Within HSE06, S on Si's site next to interstitial Cl in diamond cubic Si in Fd-3m (charge 0, spin 1/2, about Cs symmetry, nucleus: Si with 3 Si at 2.30 to 2.31 Å, with the most spin) (remark: the isotropic part lacks core polarization) is found to have an isotropic HFCC of ²⁹Si of -90.3 MHz and an anisotropic part b of the silicon-29 hyperfine interaction (where A∥ = a + 2b) of -51.6 MHz.